Computed values

Within harmonic transition-state theory on RPBE//rev-vdW-DF2, the elementary step RhCl3* + B* ⟶ RhCl2* + BCl* on B-precovered Rh(111) at 23.8 B per nm² (cell cross-section 1.01 nm^2) (remark: the surface itself rearranges; the layer rearranges into a lower form than its reference; an adsorbed state may be short-lived; it may split as it lands; the layer has a lower arrangement that the search missed; the barrier may be too high, as the path starts above the reactants' lowest state; may be too fast, as any rise to the separated fragments isn't counted) is found to have a log10 of the forward rate constant in s⁻¹ (200 °C, per site at unit coverages) of -3.1, a log10 of the forward rate constant in s⁻¹ (300 °C, per site at unit coverages) of -0.4 and a log10 of the forward rate constant in s⁻¹ (400 °C, per site at unit coverages) of 1.4.
N_ad on Cp/Ru(0001) with a Cp surface density of 1.9 nm⁻² (cell cross-section 1.59 nm^2) was studied in r²SCAN+rVV10//rev-vdW-DF2 (remark: the same calculation in rev-vdW-DF2 missed its lab check on clean surfaces), where its formation energy (against NH3(g) and H2(g)) equals -0.34 eV.
An O atom (neighbours Ga at 1.83 Å (which has 5 O), Zn at 1.96 Å (4 O), Zn at 1.98 Å (4 O)) in amorphous Ga-Zn oxide (Ga:Zn = 1:1) (defect-free, quenched sample 3, 1 eV broadening, energy scale calibrated to ZnO's measured peak) was studied in LAK with a full core hole on r²SCAN geometries (remark: such values missed their lab check; a learned potential made the glass), where its onset of the O K-edge absorption (where the cross-section reaches 0.25 Mb) equals 531.93 eV, its centroid of the O K-edge absorption (over 528 to 548 eV) equals 538.57 eV, its peak energy of the O K-edge absorption (1st of 4 peaks) equals 534.0 eV, its peak energy of the O K-edge absorption (2nd of 4 peaks) equals 535.5 eV, its peak energy of the O K-edge absorption (3rd of 4 peaks) equals 537.2 eV and its peak energy of the O K-edge absorption (4th of 4 peaks) equals 545.9 eV.
Within HSE06, a Be_B-Be_B pair in h-boron nitride in P6_3/mmc (at the measured lattice, charge 0, spin 1, about C1 symmetry, nucleus: B with 3 N at 1.40 to 1.47 Å, 3.13 Å from the atom with the most spin) is found to have a quadrupole coupling eQVzz/h of ¹¹B of 3.66 MHz, a field-gradient asymmetry η of 0.32, a net spin on the atom (in its Voronoi cell) of -0.019 electrons, a net s spin on the atom (in its PAW sphere) of -0.005 electrons and a net p spin on the atom (in its PAW sphere) of -0.023 electrons.
Within r2SCAN, the recoil ejection of GeH2 from the surface of Si0.5Ge0.5(100)-(2×1), with one H on each dimer atom, then modified (added HCl: 2.4 per nm²) (kick along the outward normal to the group GeH2 as a whole, which has 2 Ge-Si bonds to the surface and whose Ge lies 3.18 Å below the highest atom, 1.22 nm² cell at 0 K) is found to have a mean length of its Ge-Si bonds to the surface (before the kick) of 2.40 Å, a mean Ge-H bond length within the group (before the kick) of 1.54 Å and a total Bader charge of the group (before the kick) of -0.22 e.
Within rev-vdW-DF2, IrF6(ads) → IrF5(ads) + F(ads) on Ir(211) at a Si precoverage of 3.7 nm⁻² (cell cross-section 1.09 nm^2) (remark: this method missed its lab check on clean surfaces' barriers; the clean surface was searched harder than the layer; the clean surface's value is doubtful; further bonds break past the saddle; it binds differently on the clean surface) is found to have an energy of the transition state less that on the clean surface, both relative to the gas of -1.08 eV.
An In_Ge-Al_Ge pair in diamond-cubic germanium in Fd-3m (total magnetic moment 0 μB for q = 0 and 1 μB for q = -1) was studied in HSE06 (remark: the pair isn't bound at some charges; such values missed their lab check), where its emission width at 0 K (electron capture at charge 0) equals 0.13 eV.
the intermediate of Si-Ge bond cleavage by water with H3PO4 as assisting agent in the SiGe cluster model SiH(GeH3)2-GeH3, aqueous phase (3 further explicit waters, etchant at 1 mol/L, direct path with no adduct; at this point: with the bond broken and a new group on the center) was studied in B3LYP-D4/C-PCM, where its Si-Ge distance (bond to the leaving group) equals 5.011 Å, its Si-O distance (new bond) equals 1.679 Å and its angle between the new bond and the bond to the leaving group equals 59 degrees.
Within PBE0-D3(BJ)//ωB97X-D3(BJ), the reactant complex of the gas-phase abstraction Rh(EtCp)(chd) + Br → Rh(cyclo[CH2CHCHCHCHCH])(EtCp) + HBr (doublet; chd: 1,3-cyclohexadiene) (remark: not checked against measurements) is found to have an enthalpy at 298 K relative to the separated reactants of -137.0 kJ/mol.
antipolar orthorhombic (Pbca) Hf0.75Zr0.25O2 with Ge on 6.25% of the cation sites (stress-free, one quasi-random Hf23Zr7Ge2O64 cell) was studied in HSE06 on r²SCAN+rVV10 geometries (remark: not checked against measurements), where its theoretical band gap (counting any defect levels) equals 5.20 eV.
cyclo[CH2CHCHCH2CHCHCHCH] adsorbed on Al/Cu-terminated θ-CuAl2(101) was studied in detailed balance with unit sticking on r²SCAN+rVV10//rev-vdW-DF2 (remark: the same calculation in rev-vdW-DF2 missed its lab check on binding energies; the surface itself rearranges), where its log10 of the desorption rate constant in s⁻¹ (200 °C) equals 5.3, its log10 of the desorption rate constant in s⁻¹ (300 °C) equals 7.7 and its log10 of the desorption rate constant in s⁻¹ (400 °C) equals 9.3.
Within HSE06, a Mg_Si-C_N pair in β-silicon nitride in P6_3/m (charge 0, spin 1/2, on the N site with 3 Si at a mean 1.73 Å, about C1 symmetry, nucleus: Si with 4 N at 1.63 to 1.99 Å, 2.9 Å from the atom with the most spin) (remark: the isotropic part lacks core polarization) is found to have an isotropic ²⁹Si hyperfine coupling a of -30.6 MHz and an axial ²⁹Si hyperfine coupling b (A∥ = a + 2b) of -4.05 MHz.
A Mn_Ga-Mg_Ga pair in wurtzite gallium nitride in P6_3mc (charge -1, Cs symmetry, local vibrational mode: the 2nd highest of 4, in a phonon gap) was studied in r2SCAN, where its share of the mode's kinetic energy (on the defect's Mg) equals 0.40, its share of the mode's kinetic energy (on a nearby Ga, the higher in share of 2 such) equals 0.09, its share of the mode's kinetic energy (on a nearby Ga, the lower in share of 2 such) equals 0.09, its share of the mode's kinetic energy (on an N 2.02 Å from the defect's Mg) equals 0.03, its share of the mode's kinetic energy (on an N 2.03 Å from the defect's Mg) equals 0.03 and its angle of the motion from the c axis (for the defect's Mg) equals 88 degrees.
the aqueous equilibrium [V(H2O)6]³⁺ + C2H4O7P2⁴⁻ ⇌ [V(C2H5O7P2)(OH)(H2O)3]⁻ + 2 H2O (ligand, in any protonation state: 1-hydroxyethane-1,1-diphosphonate) was studied in PBE0-D3(BJ)/SMD//B3LYP-D4 with 12 explicit outer waters (remark: the same calculation in ωB97M-V/SMD missed its lab check; the method's mean absolute error on like measurements is 3.3 log units), where its log10 of the binding constant at 25 °C equals 20.6.
Within r²SCAN+rVV10//rev-vdW-DF2, the reaction CH2C* → CHC* + H* on Al-terminated NiAl(100) (remark: the same calculation in rev-vdW-DF2 missed its lab check) is found to have an activation barrier from the adsorbed reactant of 0.95 eV.
An O atom (bonded to 3 In and 1 Ga; to 2 In and 1 Ga without the defect; 2.93 Å from the defect) at an O vacancy holding one H (charge +1; as H on metal; the missing O was bonded to 2 In, 1 Ga and 1 Zn; nearest metals Ga at 1.7 Å, In at 2.2 Å, In at 2.3 Å, Zn at 2.7 Å and Ga at 3.2 Å) in amorphous In-Ga-Zn-O (In:Ga:Zn = 3:1:1) was studied in LAK on r²SCAN geometries (remark: such values missed their lab check; a learned potential made the glass; includes a lasting rearrangement of the glass), where its quadrupole coupling C_Q of ¹⁷O equals 3.29 MHz.
Within r2SCAN, C on Si's site with added H near the interface of HfO2 on Si(001) (3.2 Å into the Si from interface 1, the upper (001) face of Si against HfO2) (remark: one site in one model; the passivant doesn't stay bonded at the defect; its depth differs with its charge; not checked against measurements) is found to have a passivation reaction energy (negative if exothermic) exchanging atoms with H2 molecules (Fermi level at mid-gap of Si) of -0.41 eV.
Sr on Hf's site next to Sr on Hf's site in HfO2 in Pca21 (charge -1, spin 1/2, about C1 symmetry, nucleus: Hf with 7 O at 2.02 to 2.29 Å, 3.99 Å from the atom with the most spin) was studied in HSE06 (remark: the electron may be partly the host's own), where its net spin on the atom (in its Voronoi cell) equals 0.011 electrons, its net s spin on the atom (in its PAW sphere) equals 0.001 electrons, its net p spin on the atom (in its PAW sphere) equals 0.003 electrons and its net d spin on the atom (in its PAW sphere) equals 0.007 electrons.
Within PBEsol on HSE06 geometries, the Pd_Zn defect in zincite (zinc oxide) (charge 0, spin 1, about Cs symmetry, nucleus: Zn with 4 O at 1.96 to 1.98 Å, 3.16 Å from the atom with the most spin, mean of 2 alike) (remark: the isotropic part lacks core polarization) is found to have an isotropic ⁶⁷Zn hyperfine coupling a of -1.14 MHz and an axial ⁶⁷Zn hyperfine coupling b (A∥ = a + 2b) of -0.58 MHz.
Y on Al's site next to Zr on Al's site in wurtzite AlN in P63mc (charge 0, spin 1/2, about Cs symmetry, nucleus: Al with 4 N at 1.84 to 1.90 Å, 5.59 Å from the atom with the most spin, mean of 2 alike) was studied in HSE06 (remark: rough, as it's sensitive to the k-mesh; the isotropic part lacks core polarization), where its isotropic ²⁷Al hyperfine coupling a equals 4.00 MHz and its axial ²⁷Al hyperfine coupling b (A∥ = a + 2b) equals 0.25 MHz.
Within PBEsol ΔSCF on r²SCAN+rVV10 geometries, a C atom (bonded to 2 H, N and C; one of 4 alike) of intact adsorbed Hf(NEtMe)4 on clean NiSi(010) (Pnma setting, b the shortest axis) (adsorbed at a surface density of 0.44 × 10¹⁴ per cm²) (remark: its lab check passed, but had no case like this; the thin slab distorts; the surface is metastable, as it has a lower form; the hole is probably overscreened in this small cell; a charge-transfer final state, so the main line may lie higher) is found to have a core-level C 1s binding energy (from the Fermi level, calibrated to one measured line) of 286.38 eV.
A surface Mo atom (bonded to 10 Mo, and to 2 C of the adsorbate; 0.1 Å above the adsorbate-free surface's top heavy atom; one of 2 alike) beside intact adsorbed SiPh(OMe)3 on bare Mo(110) (coverage 0.65 per nm²) was studied in r²SCAN ΔSCF on r²SCAN+rVV10 geometries (remark: its lab check passed, but had no case like this), where its core-level Mo 3d5/2 binding energy (from the Fermi level, calibrated to one measured line) equals 227.75 eV, its core-level Mo 3d5/2 binding-energy shift (relative to the substrate's own line) equals -0.15 eV, its initial-state part of the Mo 3d5/2 shift (relative to the substrate's own line) equals -0.06 eV and its final-state (screening) part of the Mo 3d5/2 shift (relative to the substrate's own line) equals -0.09 eV.
Within HSE06, a V_O-Hf_Ga pair in beta-gallium oxide in C2/m (occupying the Ga(6 O, mean 2.00 Å) and O(4 Ga, mean 2.01 Å) sites, net magnetization 1 μB in charge state +2 and 0 μB in charge state +1, metastable configuration in charge states +2 and +1) (remark: one charge is never the lowest (negative U); the pair isn't bound at some charges; the host also self-traps holes; such values missed their lab check) is found to have an emission width at 0 K (hole capture at charge +1) of 0.50 eV.
Within HISS, V_Si near the SiO2/4H-SiC(1-100) interface (at a depth of 5.6 Å in the 4H-SiC from interface 2, site bound to 4 C) (remark: one site in one model; the defect moves or rebonds away from this site; the same calculation in HSE06 missed its lab check) is found to have a transition level above valence band of 4H-SiC (+2/+1) of 1.47 eV and a transition level above valence band of 4H-SiC (+1/-1) of 2.21 eV.